Simulation summary

DFT (r2SCAN) gives substitutional Ca on the Ga site in alpha-gallium oxide (R3̄c) (remark: this charge state isn't settled) a Bader charge of the Ca atom in charge state +3 of 1.55 e.